Computed values

Hf2ZrNb2N5 (I4mm), +0.8% biaxial strain in the (100) plane; PET-MAD-S 1.6 (machine-learned potential); elastic strain energy: 1.935 meV atom⁻¹; average in-plane normal stress (+ tensile, − compressive): 3.322 GPa
hcp Ir (P63/mmc), +3% biaxial strain in the (11-20) plane, other dimensions held; MACE-MPA-0 (machine-learned potential); elastic strain energy: 61.74 meV atom⁻¹; average in-plane normal stress (+ tensile, − compressive): 20.94 GPa
Cu3In2AlO6 (C2/m), +3% biaxial strain in the (001) plane; SevenNet-0 (machine-learned potential); elastic strain energy: 15.75 meV atom⁻¹; average in-plane normal stress (+ tensile, − compressive): 6.546 GPa
Pb2CGe (P-4m2), +0.75% shear strain between [001] and [100]; PET-OMat-S (machine-learned potential); elastic strain energy: 0.152 meV atom⁻¹; shear stress: 0.243 GPa
ordered In0.2Ga0.8As (Imm2), +2% biaxial strain in the (001) plane; PBE; elastic strain energy: 5.430 meV atom⁻¹; average in-plane normal stress (+ tensile, − compressive): 1.771 GPa
Hf2SnSiO8 (P-1), +1% biaxial strain in the (010) plane, other dimensions held; PET-OMat-S+D3(BJ) (machine-learned potential); elastic strain energy: 3.378 meV atom⁻¹; average in-plane normal stress (+ tensile, − compressive): 4.671 GPa
HfNbCN (R3m), +1.5% uniaxial strain along [1-100]; CHGNet 0.3.0 (machine-learned potential); elastic strain energy: 1.359 meV atom⁻¹; uniaxial stress σ (positive in tension): 2.484 GPa
TiMoSi4 (Amm2), +3% biaxial strain in the (001) plane, other dimensions held; PET-MAD-S 1.6 (machine-learned potential); elastic strain energy: 29.14 meV atom⁻¹; average in-plane normal stress (+ tensile, − compressive): 10.57 GPa
NaTa3O8 (Pmmn), -2.4% uniaxial strain along [010]; SevenNet-0+D3(BJ) (machine-learned potential); elastic strain energy: 3.006 meV atom⁻¹; uniaxial stress σ (positive in tension): -2.805 GPa
ordered Ta0.5Nb0.5MoNi6 (Pmm2), -2.25% biaxial strain in the (001) plane, other dimensions held; MACE-MPA-0 (machine-learned potential); elastic strain energy: 20.76 meV atom⁻¹; average in-plane normal stress (+ tensile, − compressive): -12.92 GPa
BaZnF4 (barium zinc fluoride) (Cmc21), -0.5% uniaxial strain along [100]; r2SCAN; elastic strain energy: 0.094 meV atom⁻¹; uniaxial stress σ (positive in tension): -0.408 GPa
Zn3S2Se (Imm2), -3% biaxial strain in the (010) plane, other dimensions held; MACE-MPA-0 (machine-learned potential); elastic strain energy: 20.08 meV atom⁻¹; average in-plane normal stress (+ tensile, − compressive): -5.378 GPa